Task: estimate the LAK on r2SCAN geometries result for a Zn atom (bonded to 3 O; to 4 O without the defect; 3.37 Å from the defect) at an O vacancy holding one H (charge -1; as H on metal; the missing O was bonded to 1 In, 1 Ga and 1 Zn; nearest metals Ga at 1.7 Å, In at 2.2 Å, Zn at 2.4 Å, Zn at 3.1 Å and Zn at 3.2 Å) in amorphous In-Ga-Zn oxide (In:Ga:Zn = 1:1:2) (remark: such values missed their lab check; a learned potential made the glass; it may ionize in a larger cell; metals trap two of the electrons, and in HSE06 such forms are almost never as stable as charge +1).
Answer: quadrupole coupling C_Q of ⁶⁷Zn -11.4 MHz

Q: What does LAK on r2SCAN geometries give for a Zn atom (bonded to 4 O; 3.94 Å from the defect) at an O vacancy (charge +2; the missing O was bonded to 1 Ga and 3 Zn; nearest metals Zn at 2.1 Å, Ga at 2.3 Å, Zn at 2.5 Å, Zn at 2.7 Å and Zn at 2.9 Å) in amorphous Ga-Zn oxide (Ga:Zn = 1:2) (remark: such values missed their lab check; a learned potential made the glass; includes a lasting rearrangement of the glass)?
A: The quadrupole coupling C_Q of ⁶⁷Zn is 27.5 MHz.